compound & symmetry & system & method & result \\
\hline
Sr₂TiVO₆ & P4/mmm & - & GGA-PBEsol & average volume per atom 11.5 Å³/atom \\
HfTe₂ (hafnium ditelluride) & - & two-dimensional crystal & r²SCAN & ionization potential (IP) 4.81 eV \\